Simulation summary

| formula | symmetry | functional | remark | result |
|---|---|---|---|---|
| Ni₂Zr₃ | Immm | r2SCAN | - | mean atomic volume 18.2 Å³ per atom |
| antifluorite Rb₂Se | Fm3̄m | r2SCAN+rVV10 | - | electron effective mass m* 0.33 m0 |
| CaAu2Zn9 | I41/amd | r2SCAN | - | real relative permittivity (n² − k²) at 633 nm -15; imaginary part of the dielectric function at 633 nm 26 |
| LaO₂Sb₂UZn₂ | P4mm | r2SCAN | - | average Bader volume of La 20.3 Å^3; average Bader volume of U 21.2 Å^3; average Bader volume of Zn 15.8 Å^3; average Bader volume of Sb 33.6 Å^3; average Bader volume of O 13.2 Å^3 |
| vanadinite (ClO₁₂Pb₅V₃) | - | r2SCAN | - | average Bader volume of Pb 21.4 Å^3; average Bader volume of V 7.6 Å^3; average Bader volume of O 15.5 Å^3; average Bader volume of Cl 27.4 Å^3 |
| Ca₂NPSr | P4/mmm | HSE06 | - | theoretical bandgap 1.17 eV |
| C₃H₆LiO₇P | P1̄ | r2SCAN+rVV10 shifted to the HSE06 gap | - | direct absorption edge (α = 1 μm⁻¹) 4.80 eV; theoretical optical absorption onset relative to Eg 0.09 eV; direct absorption edge (α = 10 μm⁻¹) 4.85 eV; linear absorption coefficient (direct transitions, 589 nm) 0.00 per μm; ideal PCE at 0.5 μm absorber thickness (direct transitions only) 0.0 % |
| CaMg₆Si₂ | P4/mmm | r2SCAN | - | Ca 3d contribution to N(EF) in states per eV per Ca atom 0.32; Si 3p contribution to N(EF) in states per eV per Si atom 0.39 |
| MoNi₉Sn₂ | P4/mmm | r2SCAN | - | Fermi-level DOS including spin-orbit effects 0.80 per eV per atom |
| TlAgPbAs2S5 | P-1 | r2SCAN+rVV10 | - | average Bader charge of Tl 0.65 e; average Bader charge of Ag 0.40 e; average Bader charge of Pb 1.12 e; average Bader charge of As 0.81 e; average Bader charge of S -0.76 e |
| B₂Fe₅Nb₂V | P4/mbm | r2SCAN | - | 4d orbital population per Nb atom (occupied states) 4.2; occupied Nb 4d band center relative to the Fermi level -2.98 eV; 3d orbital population per V atom (occupied states) 3.9; occupied V 3d band center relative to the Fermi level -2.38 eV; 3d orbital population per Fe atom (occupied states) 6.8; occupied Fe 3d band center relative to the Fermi level -2.31 eV |
| Cl₆TcTl₂ | P3̄m1 | r2SCAN+rVV10 shifted to the HSE06 gap | - | refractive index perpendicular to the c axis at 589 nm 2.29; refractive index nc at 589 nm 2.24 |
| IrLa₂Ni₂ | Immm | r2SCAN | - | mean atomic volume 19.7 Å³ per atom |
| Au₅Mg₄Sn | P4/mmm | r2SCAN | - | Fermi-level DOS including spin-orbit effects 0.27 per eV per atom |
| HfMnSi | I4/mmm | r2SCAN | - | maximum sphere-projected spin moment 2.49 μ_B; stabilization energy of the best altermagnetic state over the best competing magnetic state -18 meV per magnetic atom |
| Cl₆CsErPb | P312 | r2SCAN+rVV10 | 4f levels left out | E above hull 58 meV per atom; mass per unit volume 3.66 g/cc; energy of formation including the spin-orbit interaction -2.172 eV/atom |